crystal; space group; system; functional; remark; result; lab value
corundum-type Mg₄Ta₂O₉; P-3c1; biaxial ε∥ = +1.2%, (11-20) plane; DFT (PBEsol); doubtful; orientationally averaged effective hole mass (harmonic average) 1.231 m0; -
SiGe₁₅; P3m1; biaxial ε∥ = +2%, (0001) plane; GFN1-xTB (tight binding); -; atomic volume 24.9 A^3/atom; -
AsSbSeTe₂; -; nanosheet; TPSS; -; conduction band minimum below the vacuum level 4.33 eV; -
MoSSe; P-6m2; -; r2SCAN+rVV10; doubtful: it includes the strain energy of another functional's geometry; formation enthalpy -0.88 eV per atom; -
TaNbCN; R-3m; R-3m-type order, 38% pairs of dissimilar atoms; DFT-LDA; doubtful: it includes the strain energy of another functional's geometry; relative energy vs. the R-3m ordering with 25% heteroatomic pairs -2.921 meV/atom; -
InGaAlN₃; Cm; biaxial ε∥ = +2.4%, (010) plane; PET-OMat-S (machine-learned potential); -; atomic volume 13.2 A^3/atom; -
Co₅Ge₂Si₃; P4/mmm; biaxial ε∥ = -0.5%, (001) plane; DFT (PBE); -; "mean density of states in a window of roughly ±0.2 eV centred on EF 0.584 states/eV per atom; degree of spin polarisation around EF -23.37 %; maximum local spin moment 0.656 μB; energy relative to the unstrained structure 0.386 meV/atom; mean in-plane normal stress in the tension-positive convention -1.040 GPa"; -
WMoTe₄; P-6m2; biaxial ε∥ = -2.25%, (0001) plane; DFT-LDA; -; theoretical band gap 0.62 eV; -
CrPtS₄; P2/m; -; LDA (VWN); -; "mean density of states in a window of roughly ±0.2 eV centred on EF 0.441 states/eV per atom; degree of spin polarisation around EF 46.40 %; maximum local spin moment 2.349 μB"; -
HfTi₃O₈; P2; ε_[001] = -1%, uniaxial; MACE-MPA-0 (machine-learned potential); -; atomic volume 11.0 A^3/atom; -
MgCdSn₂O₄; Amm2; -; DFT (PBE); -; "unit-cell parameter a 3.257 angstrom; cell length b 9.050 angstrom; cell parameter along the c axis 8.534 angstrom; volumetric mass density 5.786 g/cm³; nearest-neighbor distance averaged over all atoms 2.137 angstrom"; -
PbSe; Cmcm; ε_[100] = +2.4%, uniaxial; GW (G0W0 from PBE); -; theoretical band gap 1.01 eV; unstrained PbSe (rocksalt, Fm-3m): band gap 0.26 eV (direct)
Ni₆BSi₂; P-62m; biaxial ε∥ = +1%, (0001) plane; DFT (PBE); -; "mean density of states in a window of roughly ±0.2 eV centred on EF 0.468 states/eV per atom; energy relative to the unstrained structure 1.081 meV/atom; mean in-plane normal stress in the tension-positive convention 1.647 GPa"; -
GeSnO2; P4mm; at 2 GPa; PBE+D3(BJ); without LO-TO splitting; highest phonon wavenumber at q = 0 (without LO–TO splitting) 482 cm-1; -
Li₆CdCl₈; Fm-3m; -; DFT (PBE); -; static relative permittivity 17.8; -
HfTa₂C₃; Cmcm; -; DFT-LDA; -; formation enthalpy -0.82 eV per atom; -
FeCoNi; P2/m; ε_[001] = -0.8%, uniaxial; MACE-MPA-0 (machine-learned potential); -; "energy relative to the unstrained structure 0.657 meV/atom; uniaxial tensile stress (negative in compression) -2.319 GPa"; -
HgZnS₂; P2; ε_[001] = -2.4%, uniaxial; DFT (PBEsol); -; "unit-cell parameter a 6.878 angstrom; cell length b 3.932 angstrom; cell parameter along the c axis 8.740 angstrom; volumetric mass density 6.958 g/cm³; nearest-neighbor distance averaged over all atoms 2.374 angstrom; shortest S–neighbor distance in the first coordination shell 2.290 angstrom"; -
SbTaCl8; P2/m; -; PBE+D3(BJ); -; formation enthalpy -1.16 eV per atom; -
HfWO₅; Pmc2₁; using the TiWO₅ cell parameters; WC; -; electron effective mass m* 0.92 m0; -
GaB₅N₃P₃; Amm2; at a pressure of 0.5 GPa; PBE+D3(BJ); -; atomic volume 12.8 A^3/atom; -
Cd₈Se₇Te; C2/m; -; r2SCAN meta-GGA; -; mean density of states in a window of roughly ±0.4 eV centred on EF 0.255 states/eV per atom; -
CoAgCu₂; P4/mmm; at a pressure of 7.5 GPa; r2SCAN+rVV10; -; magnetic moment per atom 0.45 μB/atom; -
In₂GaAlSe₆; P-6m2; -; DFT (PBE); doubtful: it includes the strain energy of another functional's geometry; formation enthalpy -0.44 eV per atom; -
TaNiSi; F-43m; -; DFT (PBEsol); -; B0 203 GPa; -
Cd₃ZnSe₄; P3m1; -; WC; -; formation enthalpy -0.55 eV per atom; -
Li2SnWO6; P4/m; -; AM05; -; electron effective mass m* 0.40 m0; -
NiSc; Pm-3m; +3% biaxial strain in the (001) plane, other dimensions held; r2SCAN meta-GGA; without LO-TO splitting; highest phonon wavenumber at q = 0 (without LO–TO splitting) 182 cm-1; -
W; -; ε_biax = -1.5% in the (110) plane, all other strains zero; DFT (PBEsol); -; "nearest-neighbor distance averaged over all atoms 2.692 angstrom; shortest W–neighbor distance in the first coordination shell 2.692 angstrom; longest center-to-vertex distance in the W coordination polyhedron 2.719 angstrom"; -
cubic CaTiO₃; -; -; r2SCAN meta-GGA; -; theoretical direct gap Eg,dir 2.837 eV; CaTiO3 (orthorhombic perovskite, Pnma): smallest direct gap 3.5 eV (Gamma-Gamma, approximate)
epsilon-Ag3Sn; Pmmn; -1.2% biaxial strain in the (001) plane; DFT (PBEsol); -; "longest center-to-vertex distance in the Sn coordination polyhedron 3.013 angstrom; out-of-plane strain normal to (001) 1.540 %"; -
Ta₂Nb₂WC₅; R-3m; biaxial ε∥ = +2%, (0001) plane; DFT (PBEsol); -; atomic volume 11.1 A^3/atom; -